First-principles data

α-cristobalite SiO2(101) with 4.9 single silanols per nm², reaction O-SiH2(NHtBu)* + NH3 → O-SiH(NH2)(NHtBu)* + H2 (co-reactant's ligand exchange; following O-H* + SiH2(NHtBu)2 → O-SiH2(NHtBu)* + tBuNH2; the grafted Si is bonded to one O of the surface), 1.63 nm² cell | HSE06-D3(BJ)//r²SCAN+rVV10 with a CCSD(T) cluster correction (remark: not checked against measurements) | adsorption energy before reaction (negative if bound) -0.69 eV | reaction energy (from the separated reactants to the separated products) -0.69 eV